{"compound": "the reaction AlF2* → AlF* + F* on Pt(111)", "method": "rev-vdW-DF2", "r(Al···F) of the scissile bond in the transition structure [angstrom]": 4.25, "magnitude of the imaginary frequency at the transition state in the rigid-slab approximation [cm⁻¹]": 44, "net atomic Bader charges summed over the adsorbate in the transition state [e]": 0.78, "E_ZPE(TS) − E_ZPE(IS) [eV]": -0.02}
{"compound": "*Al(CH3)F2 → *Al(CH3)F + *F on Ni2Al3(10-11) (Al-terminated)", "method": "rev-vdW-DF2", "r(Al···F) of the scissile bond in the transition structure [angstrom]": 3.39, "magnitude of the imaginary frequency at the transition state in the rigid-slab approximation [cm⁻¹]": 45, "net atomic Bader charges summed over the adsorbate in the transition state [e]": -1.56, "E_ZPE(TS) − E_ZPE(IS) [eV]": -0.02}